Task: estimate the rev-vdW-DF2//r2SCAN+rVV10 result for the removal of one surface atom as SiH3(g) on H/4H-SiC(11-20) at 22.4 H per nm², starting from the bare surface (surface area of 1.07 nm² per cell) (remark: not checked against measurements; a rebuilt layer, which a real surface needn't reach; an upper bound).
Answer: ΔE_removal at the most favorable site found, with any ligands drawn from the surface 3.49 eV